Calculated properties

According to r²SCAN with half a core hole, an O atom (neighbours Ga at 1.91 Å (which has 4 O), Zn at 1.97 Å (4 O), Zn at 2.03 Å (4 O), Zn at 2.03 Å (4 O)) in a-Ga-Zn-O (cation ratio Ga:Zn = 1:5) (no defects, quench #1, broadening = 1 eV, energy calibrated to expt. ZnO peak) (remark: not checked against measurements; a learned potential made the glass) has a peak cross-section of the O K-edge absorption (the only peak) of 1.72 Mb.
At the r²SCAN with a full core hole level, an O atom (neighbours Ga at 1.85 Å (which has 4 O), Ga at 1.87 Å (4 O), In at 2.21 Å (5 O); 2.94 Å from the defect) at an O vacancy (charge 0; the missing O was bonded to 2 In and 1 Ga; nearest metals Ga at 1.8 Å, In at 1.8 Å, In at 2.7 Å, Ga at 2.9 Å and Zn at 3.3 Å) in amorphous InGaZnO4 of low density (5.53 g/cm³) (1 eV broadening, energy scale calibrated to ZnO's measured peak) (remark: not checked against measurements; a learned potential made the glass) shows a peak cross-section of the O K-edge absorption (1st of 4 peaks) of 1.22 Mb, a peak cross-section of the O K-edge absorption (2nd of 4 peaks) of 0.71 Mb, a peak cross-section of the O K-edge absorption (3rd of 4 peaks) of 0.52 Mb and a peak cross-section of the O K-edge absorption (4th of 4 peaks) of 0.46 Mb.